First-principles data

zinc blende AlN with Be on 4.17% of the cation sites and Zr on 4.17% of the cation sites (stress-free, one quasi-random Al44Be2Zr2N48 cell) was studied in r2SCAN+rVV10 (remark: not checked against measurements), where its energy referenced to the wurtzite polymorph equals 62.6 meV per formula unit.
A Si atom (bonded to 3 O at 1.63 to 1.65 Å and 1 Si at 2.41 Å; 1.5 Å from the defect's centre; 3.0 Å into the amorphous SiO2 from the electrode's outer plane) at an O vacancy (3.9 Å into the amorphous SiO2 from the electrode's outer plane) in a stack of TaN(001)/a-SiO2/TaN(001) MIM structure with 4.0 added oxygen atoms per nm² was studied in LAK ΔSCF on r2SCAN geometries (remark: atoms' shifts narrowly missed their lab check; one small model of the interface; the frozen core made Si's shifts 12% too large in test molecules), where its XPS binding-energy shift of Si 2p from the same atom's defect-free value equals -0.44 eV.
Within PBE0-D3(BJ)//ωB97X-D3(BJ), the gas-phase dissociative electron attachment e⁻ + Hf(OMe)4(NCMe) → Hf(OMe)3(NCMe)⁻ + OCH3 (NCMe: acetonitrile) (remark: not checked against measurements) is found to have a thermodynamic threshold energy at 0 K of 2.52 eV.
Within r2SCAN meta-GGA, H interstitial in an amorphous In-Sc mixed oxide (In:Sc = 5:1 by moles of metal) (charge state -1, H forms a hydroxyl on an O with two In neighbours (2.15, 2.27 Å), nearest other O 1.77 Å from H) (remark: a learned potential made the glass; this method's wavenumbers just missed their lab check) is found to have a harmonic O–H bond-stretching wavenumber of 3410 cm-1, a length of the O–H bond of 0.980 angstrom and a H Bader charge of 0.58 e.
the reactant complex of the gas-phase protolysis AlCl2F + HF → AlClF2 + HCl (singlet) was studied in ωB97X-D3(BJ), where its entropy relative to the separated reactants at 298 K and 1 bar equals -125.1 J/(mol K) and its sum of Hirshfeld charges on the atoms of the first reactant equals -0.23 e.
Within r2SCAN meta-GGA, a Ga atom (bonded to 4 O and 1 H; to 6 O without the defect; 1.90 Å from the defect) at an O vacancy with one H 2.4 Å away (charge -1; as H on metal; the missing O was bonded to 4 Ga; the metals nearest to the vacant site are Ga at 1.2 Å, Ga at 1.5 Å, Ga at 3.2 Å, Ga at 3.4 Å and Ga at 3.4 Å) in non-crystalline Ga2O3 (remark: not checked against measurements; a learned potential made the glass; metals trap two of the electrons; without the cell's charged background, about 0.2 eV higher per unit of positive charge; with the core hole its sign may differ) is found to have an initial-state chemical shift of the Ga 1s binding energy from its mean in the defect-free film of 0.31 eV and an initial-state chemical shift of the Ga 1s XPS binding energy from the same atom's defect-free value of 0.28 eV.
An ordered monolayer of the silanetriol C10H7F17O3Si (O-H* + R-Si(OH)3 → O-Si(OH)2R* + H2O, R = 1H,1H,2H,2H-perfluorodecyl) on hydroxylated monoclinic HfO2(-111), with 2.3 terminal OH and 2.3 bridging OH per nm² (2.29 molecules per nm², 1 per cell) was studied in rev-vdW-DF2 (remark: the silanes aren't cross-linked; protons moved, so the layer isn't quite the equation's product; includes a rearrangement of the surface), where its gauche defect count of the molecular tails equals 0 per cell, its mean molecule–substrate bond count equals 3 per molecule, its distance from the adsorbed molecule's Si to the surface O it is bonded to equals 1.66 angstrom and its average O(molecule)–Hf(surface) bond distance equals 2.36 angstrom.
Mn in bcc Mo (at the Σ3 (110) twist GB) (on Mo sites, solute coverage 2.37 atoms/nm²) was studied in r2SCAN + Landauer transport (remark: this method missed its lab check on pure metals' clean boundaries; the functionals differ widely on the added resistance; what a magnetic solute adds depends strongly on the functional; the functionals differ on the solute's moment; may not be converged), where its ΔRA relative to the clean boundary equals 0.136 fΩ m², its ASR (area-specific resistance) equals 0.896 fΩ m², its mean electron reflection probability equals 50.9 % and its G/A (Landauer) equals 0.5679 ×10¹⁵ S/m².